DFT results

With HSE06 hybrid DFT, we obtain for Cu₃TlS₂ (#164) (on the lattice of KCu3S2) a calculated E_gap of 1.79 eV.
Calculations on SrC₂ (#136) with GW (G0W0@r2SCAN) yield a calculated minimum direct band gap of 4.889 eV.
With HSE06 hybrid DFT, we obtain for CaSrN₁₂ (#22) a D_calc of 2.448 g/cm^3, an avg. NN distance r_NN of 1.374 Å, a lattice constant a of 6.002 Å, a b-axis length of 11.35 Å, a c-axis length of 11.79 Å and a mean separation ⟨d⟩ between strontium and its 8 closest neighbors of 2.706 Å.
With WC, we obtain for HfV2C (Cmmm) (on the lattice of HfTi2C) a calculated E_gap of 0.00 eV.
Calculations on Pt₁₀TaHf (#12) with r2SCAN meta-GGA (remark: without LO-TO splitting) yield a top zone-centre optical mode of 184 cm⁻¹.
With DFT (PBEsol), we obtain for NiInF₆ (#148) (-1.5% uniaxial strain along [0001]) a N(E) within ~0.2 eV of E_F of 0.465 states/eV per atom, a spin polarisation near the Fermi level of 99.99 % and a largest atomic spin magnetic moment of 0.795 μ_B.
Calculations on Lu₄O₄H₃F (#6) with HSE06 hybrid DFT yield a D_calc of 9.027 g/cm^3, an avg. NN distance r_NN of 2.224 Å, a lattice constant a of 6.413 Å, a b-axis length of 3.697 Å, a c-axis length of 6.459 Å and a lattice angle β of the conventional cell of 109.3 deg.
With r2SCAN meta-GGA, we obtain for Ca₄Ba₂Se₅S (#5) a D_calc of 4.074 g/cm^3, an avg. NN distance r_NN of 2.963 Å, a lattice constant a of 7.587 Å, a b-axis length of 13.06 Å, a c-axis length of 7.585 Å and a lattice angle β of the conventional cell of 110.8 deg.
Calculations on wurtzite MgTe (#186) (+1.5% biaxial strain in the (0001) plane, other dimensions held) with rSCAN yield a calculated E_gap of 2.91 eV. Measurements on unstrained MgTe (β, wurtzite, P63mc) find a band gap of 3.49 eV (direct).
Calculations on A15 AuV₃ (#223) (+0.8% biaxial strain in the (110) plane) with r2SCAN meta-GGA yield a D_calc of 10.16 g/cm^3, an avg. NN distance r_NN of 2.489 Å, a shortest V–neighbor distance in the first coordination shell of 2.409 Å, a longest V bond length in the first coordination shell of 2.990 Å and a strain perpendicular to the (110) plane of -0.799 %.
Calculations on Co3Ag2Cu3 (P3m1) with PET-OMat-S (machine-learned potential) yield a volume of 13.1 Å^3/atom.
Calculations on TiHfGe₄ (#38) (-2.4% biaxial strain in the (001) plane) with r2SCAN meta-GGA yield a volume of 16.5 Å^3/atom.